Within r2SCAN meta-GGA, a neutral Hg vacancy in HgBa2CuO4 (P4/mmm) (32-atom cell, from the pure elements) is found to have an energy of formation of 1.6 eV.
Within DFT (PBEsol), a neutral N-site vacancy (next to 3 Hf, 1 Sc and 2 Zr) in Hf2N4ScZr (P2/m, no. 10) (relative to the pure elements, supercell of 32 atoms) is found to have an energy of formation of 3.6 eV.
A neutral Se-site vacancy (site 4 of 5) in ordered Cd0.4Zn0.6Se (R3m, no. 160) (relative to the pure elements, supercell of 40 atoms) was studied in DFT-LDA (remark: doubtful: it includes the strain energy of another functional's geometry), where its energy of formation equals 3.1 eV.
A neutral Mn-on-Pd antisite (site 3 of 4) in Nb2MnPd9 (P4/mmm) (24-atom cell, from the pure elements) was studied in SevenNet-l3i5 (machine-learned potential), where its energy of formation equals 0.6 eV.
Within r2SCAN meta-GGA, a neutral Pt-site vacancy (site 2 of 4) in Ga2Pt9Y (P4/mmm, no. 123) (relative to the pure elements, supercell of 24 atoms) is found to have an energy of formation of 1.0 eV.
Within DFT (PBEsol), a neutral I-site vacancy in ClI2Li3 (Imm2, no. 44) (relative to the pure elements, supercell of 30 atoms) is found to have an energy of formation of 3.7 eV.
Within r2SCAN meta-GGA, a neutral W-on-Al antisite (site 1 of 3) in WAl3 (Pmm2) (32-atom cell, Al-rich) is found to have an energy of formation of 1.5 eV.
Within r2SCAN meta-GGA, neutral interstitial Nb in Nb2S8SnZr (P2/m, no. 10) (relative to the pure elements, supercell of 24 atoms) (remark: doubtful: it includes the strain energy of another functional's geometry) is found to have an energy of formation of -1.5 eV.
Within r2SCAN+rVV10, neutral interstitial O in BiO6PtRa (P312, no. 149) (relative to the pure elements, supercell of 27 atoms) is found to have an energy of formation of 3.0 eV.
Within r2SCAN meta-GGA, a neutral Mn vacancy in CsLiMnTe2 (I-4m2) (45-atom cell, from the pure elements) (remark: not the ground state) is found to have an energy of formation of 2.4 eV.
Within r2SCAN meta-GGA, a neutral Si interstitial in La2Ru5Si4 (Fmmm) (33-atom cell, from the pure elements) is found to have an energy of formation of 1.8 eV.
Within MS-B86bl, a neutral Hf-site vacancy (site 1 of 2) in AsC2Hf4Sn (P-6m2, no. 187) (relative to the pure elements, supercell of 32 atoms) (remark: doubtful: it includes the strain energy of another functional's geometry) is found to have an energy of formation of 5.1 eV.
Within PET-OMat-S (machine-learned potential), a neutral Ga-site vacancy (site 1 of 2) in AlAs2Ga3P2 (Fmm2, no. 42) (relative to the pure elements, supercell of 32 atoms) is found to have an energy of formation of 3.7 eV.
Neutral interstitial B in NiPt7 (Fm-3m, no. 225) (relative to the pure elements, supercell of 32 atoms) was studied in TM (remark: doubtful: it includes the strain energy of another functional's geometry), where its energy of formation equals 0.0 eV.
A neutral Se-site vacancy (site 1 of 3) in As3La8Se5 (R-3m, no. 166) (relative to the pure elements, supercell of 32 atoms) was studied in r2SCAN meta-GGA, where its energy of formation equals 5.2 eV.
A neutral Al-on-In antisite in InGaAl4P6 (P3m1) (48-atom cell, from the pure elements) was studied in MACE-MPA-0 (machine-learned potential), where its energy of formation equals -1.1 eV.